Computed values

HSE06 predicts that Ti on Ga's site with added H near the interface of amorphous HfO2 on amorphous InGaZnO4 (2.9 Å into the amorphous InGaZnO4 from interface 1) (remark: one site in one model; not checked against measurements) has a binding energy versus interstitial H 5.8 Å into amorphous InGaZnO4, positive if bound, p-type limit with E_F at the a-InGaZnO4 VBM of -0.50 eV, a binding energy (positive if bound) relative to interstitial H 5.8 Å into the amorphous InGaZnO4, Fermi level at mid-gap of amorphous InGaZnO4 of -0.50 eV and a binding energy (positive if bound) relative to interstitial H 5.8 Å into the amorphous InGaZnO4, Fermi level at the CBM of amorphous InGaZnO4 of -0.50 eV.